DFT results

We ran r2SCAN+rVV10 on InSb3Te6 (space group P21/m) and found that its Te 5s orbital occupancy per atom is 1.8, its occupied Te 5s band center relative to the valence band maximum is -11.10 eV, its Te 5p orbital occupancy per atom is 4.3 and its occupied Te 5p band center relative to the valence band maximum is -2.58 eV.
We ran r2SCAN on Ce2ReAl3 intermetallic (space group P63/mmc) and found that its atomic volume is 19.9 Å³ per atom.
When (H3O)2HfF6 (space group C2/c) is calculated with r2SCAN+rVV10 shifted to the HSE06 gap, the direct absorption edge (α = 1 μm⁻¹) is 9.63 eV, the calculated optical absorption onset relative to Eg is 0.00 eV, the direct absorption edge (α = 10 μm⁻¹) is 9.99 eV, the direct absorption coefficient at 589 nm is 0.00 per μm and the ideal solar conversion efficiency of a 0.5 micron thick PV cell without phonon-assisted absorption is 0.0 %.
We ran r2SCAN on the 119Sn Mössbauer spectrum of Li5Ni3Sn2O10 (space group P-1) and found that its Sn isomer shift relative to CaSnO3 or SnO2 is 0.26 mm/s, its Sn quadrupole splitting is 0.52 mm/s, its tin electric field gradient (Vzz) is -5.47 ×10²¹ V/m² and its quadrupole asymmetry parameter for tin is 0.95.
We ran r2SCAN on La3AgZn8 intermetallic (space group R3m) and found that its reflectivity at 450 nm is 67 %, its reflectivity at 550 nm is 66 %, its reflectivity at 633 nm is 67 % and its reflectivity at 650 nm is 68 %.
We ran r2SCAN on Ca2CePuN4 (space group P2/m) and found that its net magnetic moment μ is 0.50 μB per atom.
When Sr4Pd5P5 (strontium palladium phosphide) (space group Cmcm) is calculated with r2SCAN, the interband ε2 at 3 eV is 6.7 and the interband ε2 at 5 eV is 5.6.
When Mg3Ag3Ga2 (space group P-62m) is calculated with r2SCAN, the interband ε2 at 3 eV is 9.8 and the interband ε2 at 5 eV is 2.8.